DFT results

GGA-PBE predicts that Sc6NiSnTe (P-6) has a largest atomic moment of 0.05 μB, a magnetisation of 0.03 T, a size of the spin polarisation at Fermi level of 10 % and a lead of parallel spins over the best other order of 0.0 meV per magnetic atom.

GGA-PBE predicts that LuNi3 (R-3m) has a largest atomic moment of 0.21 μB, a magnetisation of 0.10 T, a size of the spin polarisation at Fermi level of 38 % and a lead of parallel spins over the best other order of 2 meV per magnetic atom.

r²SCAN predicts that YZrSb (I4/mmm) has a largest atomic moment of 0.10 μB, a magnetisation of 0.06 T, a size of the spin polarisation at Fermi level of 26 % and a lead of parallel spins over the best other order of 1 meV per magnetic atom.

r2SCAN+U+rVV10 predicts that MnNbF6 (P-1) (remark: the magnetic order is undecided) has a largest atomic moment of 4.24 μB and a magnetisation of 0.00 T.

r2SCAN+U predicts that LiCo2O4 (P2/c) has a largest atomic moment of 1.02 μB, a magnetisation of 0.00 T and a lead of parallel spins over the best other order of -16 meV per magnetic atom.

r²SCAN predicts that GdRh2S (Cmcm) has a largest atomic moment of 6.99 μB, a magnetisation of 0.00 T, a size of the spin polarisation at Fermi level of 0.0 % and a lead of parallel spins over the best other order of 0.0 meV per magnetic atom.

r²SCAN predicts that LaEuO3 (Pnma) (remark: the magnetic order is undecided) has a largest atomic moment of 5.93 μB, a magnetisation of 0.88 T and a lead of parallel spins over the best other order of 1 meV per magnetic atom.

r²SCAN gives ThCo4Sn (F-43m) (remark: the magnetic order is undecided) a largest atomic moment of 1.71 μB, a magnetisation of 0.73 T, a size of the spin polarisation at Fermi level of 92 % and a lead of parallel spins over the best other order of 0.0 meV per magnetic atom.

r²SCAN predicts that Ba2CuWO6 (I4/mmm) has a largest atomic moment of 0.68 μB, a magnetisation of 0.00 T and a lead of parallel spins over the best other order of -33 meV per magnetic atom.

r²SCAN predicts that antiperovskite MnFe3N has a largest atomic moment of 3.74 μB, a magnetisation of 2.41 T, a size of the spin polarisation at Fermi level of 69 % and a lead of parallel spins over the best other order of 49 meV per magnetic atom.

r²SCAN predicts that KMn2Zn2As3 (R-3m) has a largest atomic moment of 4.01 μB, a magnetisation of 0.00 T and a lead of parallel spins over the best other order of -271 meV per magnetic atom.

HSE gives NaPbNbTcO6 (Cm) a largest atomic moment of 1.66 μB, a magnetisation of 0.00 T and a lead of parallel spins over the best other order of -84 meV per magnetic atom.